Calculated properties

Compound	System	Theory	Result
baddeleyite-type HfO2	Os replacing Hf (OsHf), charge +3, spin 1/2, about C1 symmetry, nucleus: O with 1 Os at 1.96 Å and 2 Hf at 2.14 to 2.16 Å, 1.96 Å from the atom with the most spin	r2SCAN on HSE06 geometries	CQ(¹⁷O) -6.57 MHz; net spin within the atom's Voronoi cell 0.026 electrons
first intermediate in the aqueous cleavage of the Si-Si bond of Si(OH)3-Si(SiH3)2GeH3 (a cluster model of SiGe) by HF	3 further explicit waters, etchant at 1 mol/L, associative path; at this point: adduct	B3LYP-D4/C-PCM	interatomic distance r(Si-Si) for the bond to the departing group 2.358 Å; new-bond length d(Si–F) 1.757 Å; new bond–leaving group bond angle 90 °